Within r2SCAN, Cu$_2$C$_5$NH$_4$SBr (space group Pc) is found to have a C$_{44}$ of 12.1 GPa, a C$_{55}$ of 9.9 GPa, a C$_{66}$ of 6.4 GPa, a C$_{15}$ of -3.0 GPa, a C$_{25}$ of -6.0 GPa and a C$_{35}$ of -5.6 GPa.
La$_2$Pt$_2$Ag$_3$ (space group C2/m) was studied in r2SCAN, where its C$_{11}$ equals 133 GPa, its C$_{12}$ equals 76.9 GPa, its C$_{13}$ equals 71.8 GPa, its C$_{22}$ equals 113 GPa, its C$_{23}$ equals 82.1 GPa and its C$_{33}$ equals 114 GPa.
Within r2SCAN+U, BaV$_2$F$_6$ (space group P-31m) is found to have a C$_{11}$ of 80.9 GPa, a C$_{12}$ of 54.7 GPa, a C$_{13}$ of 56.8 GPa, a C$_{33}$ of 81.4 GPa, a C$_{44}$ of 29.5 GPa and a C$_{15}$ of 8.4 GPa.
Within r2SCAN+rVV10, C$_6$H$_6$CdN$_4$ (space group P-1) is found to have a C$_{44}$ of 7.5 GPa, a C$_{55}$ of 8.0 GPa, a C$_{66}$ of 6.7 GPa, a C$_{14}$ of 2.5 GPa, a C$_{15}$ of 2.8 GPa and a C$_{16}$ of 1.1 GPa.
Within r2SCAN+U, chiolite-type Na$_5$Cr$_3$F$_{14}$ is found to have a C$_{44}$ of 30.4 GPa, a C$_{55}$ of 31.8 GPa, a C$_{66}$ of 21.6 GPa, a C$_{15}$ of -4.0 GPa, a C$_{25}$ of -3.0 GPa and a C$_{35}$ of -3.0 GPa.
Within r2SCAN, NiPd$_3$Ge$_4$ (space group Pm) is found to have a C$_{46}$ of -5.3 GPa.
Sc$_3$Ru$_3$Ga$_2$B (space group P-62m) was studied in r2SCAN, where its C$_{11}$ equals 255 GPa, its C$_{12}$ equals 116 GPa, its C$_{13}$ equals 89.2 GPa, its C$_{33}$ equals 266 GPa and its C$_{44}$ equals 83.2 GPa.
Within r2SCAN, ScNiCuGa (space group F-43m) is found to have a C$_{11}$ of 171 GPa, a C$_{12}$ of 111 GPa and a C$_{44}$ of 49.6 GPa.
Mg$_4$RhGa (space group I4/mcm) was studied in r2SCAN, where its C$_{11}$ equals 76.8 GPa, its C$_{12}$ equals 72.4 GPa, its C$_{13}$ equals 33.5 GPa, its C$_{33}$ equals 132 GPa, its C$_{44}$ equals 28.0 GPa and its C$_{66}$ equals 43.4 GPa.
MnCu2Zn6 (space group C2/m) was studied in r2SCAN, where its C$_{46}$ equals 0.0 GPa.
Within r2SCAN, Cr2Ga (space group I4/mmm) is found to have a C$_{11}$ of 199 GPa, a C$_{12}$ of 73.8 GPa, a C$_{13}$ of 45.9 GPa, a C$_{33}$ of 165 GPa, a C$_{44}$ of 123 GPa and a C$_{66}$ of 123 GPa.
ScTi$_2$Al$_4$ (space group I4/mmm) was studied in r2SCAN, where its C$_{11}$ equals 174 GPa, its C$_{12}$ equals 92.3 GPa, its C$_{13}$ equals 54.5 GPa, its C$_{33}$ equals 190 GPa, its C$_{44}$ equals 79.7 GPa and its C$_{66}$ equals 102 GPa.
iodine dioxide fluoride (space group P2$_1$2$_1$2$_1$) was studied in r2SCAN+rVV10, where its C$_{44}$ equals 26.8 GPa, its C$_{55}$ equals 24.5 GPa and its C$_{66}$ equals 29.8 GPa.
Within r2SCAN+rVV10, BaLaCuSe$_2$S (space group Cmcm) is found to have a C$_{11}$ of 99.4 GPa, a C$_{12}$ of 36.7 GPa, a C$_{13}$ of 26.5 GPa, a C$_{22}$ of 69.9 GPa, a C$_{23}$ of 36.8 GPa and a C$_{33}$ of 106 GPa.
Within r2SCAN, Mg$_3$Ta$_2$O$_8$ (space group C2/c) is found to have a C$_{44}$ of 64.0 GPa, a C$_{55}$ of 60.4 GPa, a C$_{66}$ of 54.8 GPa, a C$_{15}$ of -14.7 GPa, a C$_{25}$ of 11.4 GPa and a C$_{35}$ of -13.2 GPa.
YbFeB$_4$ (space group Pbam) was studied in r2SCAN, where its C$_{11}$ equals 504 GPa, its C$_{12}$ equals 71.1 GPa, its C$_{13}$ equals 70.5 GPa, its C$_{22}$ equals 502 GPa, its C$_{23}$ equals 69.1 GPa and its C$_{33}$ equals 348 GPa.